Calculated properties

DFT-HSE06 gives SrPb2SnTe3S [Pm, monoclinic] (remark: doubtful: it includes the strain energy of another functional's geometry) a formation energy from the elements of -0.8 eV atom⁻¹.